With HSE06 ΔSCF, we obtain for a Si atom (bonded to 4 O at 1.61 to 1.64 Å; 3.0 Å into the amorphous SiO2 from the Si/SiO2 interface at the channel's upper face) in a stack of ZrO2/SiO2/(001) Si heterostructure (remark: atoms' shifts narrowly missed their lab check; one small model of the interface; the frozen core made Si's shifts 12% too large in test molecules; includes this model's interface dipole) a core-level Si 2p binding-energy shift (relative to the mean line inside the Si) of 3.94 eV.
Calculations on a Si atom (bonded to 4 Si at 2.34 to 2.58 Å; 0.7 Å from the defect's centre; 4.5 Å into the Si from the interface) at a Si vacancy (charge -1; spin moment 1 μB; 5.1 Å into the Si from the interface) in a stack of Si4O5N2 on Si(001) with r2SCAN ΔSCF on HSE06 geometries (remark: atoms' shifts narrowly missed their lab check; one small model of the interface; the mean of any spin-split line; atoms move off their sites; the defect has rebonded away from its first site; includes a move of the unpaired electrons, which photoemission may not show; the frozen core made Si's shifts 12% too large in test molecules) yield a core-level Si 2p binding-energy shift (relative to the mean line inside the Si without the defect) of -0.32 eV.